- HfVNiSi2 (I-4m2), (100) surface, 7.5 Å film: MACE-MPA-0 (machine-learned potential) surface energy 2.0 J m⁻²
- Cd$_2$SeTe (P3m1), (11$\bar{2}$0)-oriented surface, d$_{slab}$ = 8.8 Å: LDA surface energy 0.3 J m⁻²
- A-type Lu$_2$O$_3$, (0001)-oriented surface, d$_{slab}$ = 17.3 Å: PBE+D3(BJ) (remark: doubtful: it includes the strain energy of another functional's geometry) surface energy 1.0 J m⁻²
- LaCo$_2$Ge$_2$ (I4/mmm), (101)-oriented surface, d$_{slab}$ = 11.4 Å: MACE-MPA-0 (machine-learned potential) surface energy 1.3 J m⁻²
- Hf$_2$CO (R$\bar{3}$m), (10$\bar{1}$0)-oriented surface, d$_{slab}$ = 5.6 Å: PBEsol surface energy 2.8 J m⁻²
- Si$_2$CGe (P3m1), (11$\bar{2}$0)-oriented surface, d$_{slab}$ = 8.5 Å: PBE (remark: doubtful: it includes the strain energy of another functional's geometry) surface energy 0.1 J m⁻²
- Al$_5$P$_3$As$_2$ (R3m), (11$\bar{2}$0)-oriented surface, d$_{slab}$ = 4.0 Å: PET-OMAD-S+D3(BJ) (machine-learned potential) surface energy 1.0 J m⁻²
- YInN$_2$ (P4/mmm), (110)-oriented surface, d$_{slab}$ = 4.8 Å: PBE surface energy 0.8 J m⁻²